First-principles data

HSE06@PBE gives an ultrathin sheet of InGaS2 a calculated band gap of 2.6 eV.
LDA gives GaAl2P3 (I-4m2) a calculated band gap of 1.4 eV.
HSE06@PBE predicts that orthorhombic ZnGeN2 (+2.4% biaxial strain in the (010) plane, other dimensions held) has a calculated band gap of 2.6 eV. In experiments on unstrained ZnGeN2 (orthorhombic, Pna21), the band gap is 3.3 eV (direct).
r²SCAN0 predicts that tetragonal perovskite PbTiO3 has a calculated band gap of 4.2 eV.